Simulation summary

| Compound | System | Functional | Remark | Result |
|---|---|---|---|---|
| amorphous InGaZnO4 of low density (5.53 g/cm³) | O atom (bonded to 3 Ga and 1 Zn at 1.92 to 2.14 Å), defect-free, quenched sample 7 | r2SCAN with semicore states | such values missed their lab check; a learned potential made the glass | ¹⁷O quadrupole coupling constant (C_Q) 4.29 MHz |
| amorphous In-Ga-Zn-O (In:Ga:Zn = 4:2:3) | O atom (bonded to 1 In, 1 Ga and 2 Zn at 1.96 to 2.13 Å), non-defective cell, melt-quench realization 6 | HSE06 on r2SCAN geometries | such values missed their lab check; a learned potential made the glass | ¹⁷O quadrupole coupling constant (C_Q) 2.00 MHz |
| amorphous In-Ga-Zn oxide (In:Ga:Zn = 3:1:2) | O atom (bonded to 3 In and 1 Zn at 1.98 to 2.24 Å), defect-free, quenched sample 2 | HSE06 on r2SCAN geometries | such values missed their lab check; a learned potential made the glass | ¹⁷O quadrupole coupling constant (C_Q) 2.37 MHz |
| In₂O₃ (amorphous) | O atom (bonded to 4 In; 3.00 Å from the defect) at interstitial H (charge +1; as a hydroxyl; nearest metals In at 2.4 Å, In at 2.4 Å, In at 2.8 Å, In at 2.9 Å and In at 3.3 Å) | r2SCAN | such values missed their lab check; a learned potential made the glass | ¹⁷O quadrupole coupling constant (C_Q) 2.79 MHz; asymmetry parameter of the nuclear quadrupole interaction 0.43 |
| amorphous In-Ga-Zn-O (In:Ga:Zn = 10:1:1) | O atom (bonded to 3 In; 2.70 Å from the defect) (the higher in coupling of 2 such) at an O vacancy (charge 0; the missing O was bonded to 3 In; nearest metals In at 1.8 Å, In at 2.3 Å, In at 2.3 Å, In at 3.1 Å and In at 3.6 Å) | HSE06 on r2SCAN geometries | such values missed their lab check; a learned potential made the glass; it may ionize in a larger cell | ¹⁷O quadrupole coupling constant (C_Q) 6.43 MHz |
| In-Ga-O in the amorphous phase (In:Ga at. ratio 3:1) | O atom (bonded to 3 In and 1 Ga; to 2 In and 1 Ga without the defect; 2.67 Å from the defect) at interstitial H (charge -1; as H on metal; nearest metals Ga at 1.5 Å, In at 2.3 Å, In at 2.5 Å, In at 3.3 Å and Ga at 3.4 Å) | HSE06 on r2SCAN geometries | such values missed their lab check; a learned potential made the glass; usually not the lowest form at this charge; includes a lasting rearrangement of the glass | ¹⁷O quadrupole coupling constant (C_Q) -3.81 MHz |
| amorphous In-Ga-Zn-O (In:Ga:Zn = 1:3:6) | O atom (bonded to 1 In and 3 Zn; 3.08 Å from the defect) at an O vacancy holding one H (charge +1; as H on metal; the missing O was bonded to 1 Ga and 3 Zn; nearest metals Zn at 1.7 Å, Zn at 1.9 Å, Zn at 2.2 Å, Ga at 2.9 Å and Zn at 2.9 Å) | LAK on r2SCAN geometries | such values missed their lab check; a learned potential made the glass | ¹⁷O quadrupole coupling constant (C_Q) 2.06 MHz |